Calculated properties

r2SCAN+D3(BJ) gives a bismuth substitutional on selenium (Bi_Se) (site 3 of 4) in InGa3Se4 (P3m1, trigonal) (1 out of 16) (remark: doubtful: the moment doesn't fit the electron count, so bands are partly filled on this k-mesh) a net spin moment of the cell of 0.778 μB and a largest spin moment on one atom of 0.120 μB.
RPBE gives a neutral gallium-site vacancy (V_Ga) (next to 4 P) in Ga2AsP (P-4m2, tetragonal) (32-atom host supercell) (remark: doubtful) a net spin moment of the cell of 0.004 μB and a largest spin moment on one atom of 0.000 μB.
DFT-PBEsol predicts that a neutral tantalum-site vacancy (V_Ta) in ferroelectric lithium metatantalate (R3c, rhombohedral) (40-atom host supercell) has a net spin moment of the cell of 5 μB and a largest spin moment on one atom of 0.832 μB.
r2SCAN+D3(BJ) predicts that a tellurium substitutional on iodine (Te_I) in CsRbSnI6 (F-43m, cubic) (Te doping level: 16.7%) (remark: doubtful) has a net spin moment of the cell of 1.031 μB and a largest spin moment on one atom of 0.382 μB.
DFT-PBEsol predicts that Zn substituting for In (site 2 of 2) in In2BAlN4 (I-4) (1 in 10) (remark: doubtful: the moment doesn't fit the electron count, so bands are partly filled on this k-mesh) has a net spin moment of the cell of 0.829 μB and a largest spin moment on one atom of 0.076 μB.
DFT-PBEsol predicts that a bismuth substitutional on selenium (Bi_Se) (next to 3 Cd and 1 Zn) in CdZnSSe (P3m1, trigonal) (1 out of 8) (remark: doubtful: the moment doesn't fit the electron count, so bands are partly filled on this k-mesh) has a net spin moment of the cell of 0.663 μB and a largest spin moment on one atom of 0.309 μB.
DFT-r2SCAN gives a neutral zirconium-site vacancy (V_Zr) (site 2 of 2) in Zr2HfSiO8 (Cmm2, orthorhombic) (24-atom host supercell) a net spin moment of the cell of 4.001 μB and a largest spin moment on one atom of 0.697 μB.
DFT-PBE predicts that a copper substitutional on palladium (Cu_Pd) in BePdF6 (R-3, rhombohedral) (1 out of 4) (remark: doubtful: the moment doesn't fit the electron count, so bands are partly filled on this k-mesh) has a net spin moment of the cell of 2.475 μB and a largest spin moment on one atom of 1.052 μB.
HSE03 gives a neutral arsenic-site vacancy (V_As) (site 2 of 3) in Al6PAs3Sb2 (Cm, monoclinic) (36-atom host supercell) (remark: doubtful) a net spin moment of the cell of 0.990 μB.
DFT (LDA) predicts that a neutral phosphorus-site vacancy (V_P) (site 2 of 5) in Ga6P5As (P3m1, trigonal) (36-atom host supercell) (remark: doubtful) has a net spin moment of the cell of 0.000 μB and a largest spin moment on one atom of 0.000 μB.
r2SCAN+rVV10 gives a sulfur substitutional on iodine (S_I) (6-fold site) in KYF2I2 (R3m, rhombohedral) (1 out of 8) (remark: doubtful: the moment doesn't fit the electron count, so bands are partly filled on this k-mesh) a net spin moment of the cell of 0.778 μB and a largest spin moment on one atom of 0.176 μB.
DFT-PBE predicts that a neutral aluminum-site vacancy (V_Al) (site 2 of 3) in LuAl3O6 (Cm, monoclinic) (30-atom host supercell) has a net spin moment of the cell of 3 μB and a largest spin moment on one atom of 0.541 μB.
PBEsol+U gives a neutral oxygen-site vacancy (V_O) (next to 3 Mn) in Zn2Mn3O8 (P63mc, hexagonal) (26-atom host supercell) a net spin moment of the cell of 20 μB and a largest spin moment on one atom of 3.547 μB.
PBEsol+D3 predicts that a neutral aluminum-site vacancy (V_Al) (site 2 of 4) in InAl2N3 (Cm, monoclinic) (36-atom host supercell) has a net spin moment of the cell of 3 μB and a largest spin moment on one atom of 0.645 μB.
DFT-PBE predicts that a neutral germanium-site vacancy (V_Ge) (site 2 of 2) in Ge3SiO8 (P2/m, monoclinic) (48-atom host supercell) (remark: doubtful: the moment doesn't fit the electron count, so bands are partly filled on this k-mesh) has a net spin moment of the cell of 3.283 μB and a largest spin moment on one atom of 0.375 μB.
DFT (LDA) predicts that a neutral nickel-site vacancy (V_Ni) (14-fold site) in Ni20B6Sn3 (Fm-3m, cubic) (29-atom host supercell) (remark: doubtful) has a net spin moment of the cell of 0.000 μB.
WC gives a neutral silicon-site vacancy (V_Si) in stishovite (silicon dioxide) (24-atom simulation cell, -3.6% equibiaxial strain parallel to (001)) (remark: doubtful: the moment doesn't fit the electron count, so bands are partly filled on this k-mesh) a net spin moment of the cell of 3.471 μB and a largest spin moment on one atom of 0.561 μB.
DFT-r2SCAN predicts that a carbon substitutional on nitrogen (C_N) (site 6 of 6) in Sc3YAl2N6 (Cm, monoclinic) (C doping level: 8.33%) has a net spin moment of the cell of 1 μB and a largest spin moment on one atom of 0.348 μB.
DFT-PBEsol predicts that an aluminum substitutional on silicon (Al_Si) (site 1 of 2) in ScSi2TaO8 (I-4m2, tetragonal) (Al doping level: 25%) has a net spin moment of the cell of 0.956 μB and a largest spin moment on one atom of 0.129 μB.
DFT-PBE gives a neutral Al vacancy (next to 4 As) in Al5PAs4 (I-4) (30-atom cell) (remark: doubtful: the moment doesn't fit the electron count, so bands are partly filled on this k-mesh) a net spin moment of the cell of 1.31 μB and a largest spin moment on one atom of 0.105 μB.
DFT-HSE06 predicts that a neutral indium-on-manganese antisite (In_Mn) in InMnO3 (P63/mmc, hexagonal) (30-atom host supercell) (remark: not the ground state) has a net spin moment of the cell of 20 μB and a largest spin moment on one atom of 3.275 μB.
HSE03 gives a neutral oxygen-site vacancy (V_O) (site 4 of 6) in Mg3MnZn2O6 (P3m1, trigonal) (36-atom host supercell) (remark: not the ground state) a net spin moment of the cell of 15 μB and a largest spin moment on one atom of 4.002 μB.
DFT-PBE predicts that a tin substitutional on gallium (Sn_Ga) in Al3GaN4 (Pm-3m, cubic) (1 out of 4) (remark: doubtful) has a net spin moment of the cell of 0.326 μB and a largest spin moment on one atom of 0.049 μB.
DFT-PBE predicts that a neutral lanthanum-site vacancy (V_La) in LaH2F (P6/mmm, hexagonal) (32-atom host supercell) (remark: doubtful) has a net spin moment of the cell of 0.333 μB and a largest spin moment on one atom of 0.044 μB.